Calculated properties

[r2SCAN+rVV10] Si(001)-2×1 slab with Ge as its top layer and no other adsorbates, reaction Ga(C2H5)2* → GaC2H5* + H* + C2H4(g) (β-hydride elimination; the group's β H atom goes to a surface Ge atom that is three or more bonds from its site) at the two atoms of one dimer (Ge-Ga(C2H5)2 and Ge-H), 2.36 nm² surface cell (remark: the surface rearranged as it relaxed): H-Ge distance at the transition state (a bond that the reaction forms) = 1.64 Å, C-H distance at the transition state (a bond that the reaction breaks) = 1.59 Å, Ga-C distance at the transition state (a bond that the reaction breaks, shorter of two) = 2.31 Å, Ga-C distance at the transition state (a bond that the reaction breaks, longer of two) = 3.32 Å, lower bound on the transition state's imaginary frequency = 554 cm-1